DFT results

ωB97M-V/SMD//B3LYP-D4 run on second intermediate species formed as HBr splits the indium–arsenic bond of In(OH)2(H2O)-AsH2 (a cluster mimicking InAs) in aqueous solution, 3 further explicit waters, etchant at 1 mol/L, its parts already together, a path on which the metal first binds the new group; at this point: with the bond whole and a new group other than water on the metal finished: In-As Wiberg bond order (bond to the leaving group) = 0.61, intrinsic atomic orbital charge on the central In = 1.28 e, intrinsic atomic orbital charge on the leaving As = 0.34 e, In-Br Wiberg bond order (new bond) = 0.66
ωB97M-V/SMD//B3LYP-D4 run on the second transition state in the aqueous cleavage of the In-As bond of In(OH)2(H2O)-AsH2 (a cluster model of InAs) by water (helped by NH3), 3 further explicit waters, etchant at 1 mol/L, a path on which the metal first binds the new group; at this point: 3 H transfers finished: In-As Wiberg bond order (bond to the leaving group) = 0.69, intrinsic atomic orbital charge on the central In = 1.37 e, intrinsic atomic orbital charge on the leaving As = -0.01 e